Computed values

compound & space group & case & functional & result \\
\hline
baddeleyite-type titanium dioxide & - & +3% shear strain between [100] and [010] & mBEEF & ΔE vs. the undeformed cell 3.030 meV/atom; shearing stress (τ) 3.374 GPa \\
alpha-germanium monosulfide & - & +3% shear strain between [010] and [100] & BEEF-vdW & ΔE vs. the undeformed cell 0.811 meV/atom; shearing stress (τ) 0.368 GPa \\
Y₂Ba₂O₅ & C2/m & -4.5% uniaxial strain along [100] & BEEF-vdW & ΔE vs. the undeformed cell 12.99 meV/atom; uniaxial stress (+ tensile, − compressive) -5.074 GPa \\
AlIrRuHf & F4̄3m & +2% uniaxial strain along [111], other dimensions held & MACE-MPA-0 (machine-learned potential) & ΔE vs. the undeformed cell 7.052 meV/atom; uniaxial stress (+ tensile, − compressive) 7.074 GPa \\
Ca₃SiO & Imma & +1% biaxial strain in the (001) plane & r²SCAN+D3(BJ) & ΔE vs. the undeformed cell 1.931 meV/atom; mean biaxial stress (tension positive) 1.498 GPa \\
ordered WSe₀.₅STe₀.₅ & Cm & +1% uniaxial strain along [001], other dimensions held & rVV10 & ΔE vs. the undeformed cell 1.164 meV/atom; uniaxial stress (+ tensile, − compressive) 1.724 GPa \\
wurtzite zinc sulfide & P6₃mc & -2.4% uniaxial strain along [11-20], other dimensions held & DFT-PBEsol & ΔE vs. the undeformed cell 4.870 meV/atom; uniaxial stress (+ tensile, − compressive) -3.177 GPa \\
La3CuSnSe7 & P63 & +1.2% biaxial strain in the (0001) plane & DFT-PBEsol & ΔE vs. the undeformed cell 1.998 meV/atom; mean biaxial stress (tension positive) 1.050 GPa \\
cadmium diarsenide & I4₁22 & -2.4% uniaxial strain along [110], other dimensions held & DFT-PBEsol & ΔE vs. the undeformed cell 3.918 meV/atom; uniaxial stress (+ tensile, − compressive) -1.968 GPa \\
rock-salt tantalum carbide & - & +2.25% shear strain between [001] and [110] & PET-OMAD-S (machine-learned potential) & ΔE vs. the undeformed cell 1.870 meV/atom; shearing stress (τ) 2.420 GPa \\
SnIn₂S & I4̄2d & +2.25% uniaxial strain along [110], other dimensions held & DFT-PBEsol & ΔE vs. the undeformed cell 3.221 meV/atom; uniaxial stress (+ tensile, − compressive) 1.478 GPa \\
Be4Se3O & P-43m & +1% uniaxial strain along [110] & PET-OMat-S (machine-learned potential) & ΔE vs. the undeformed cell 0.726 meV/atom; uniaxial stress (+ tensile, − compressive) 1.640 GPa \\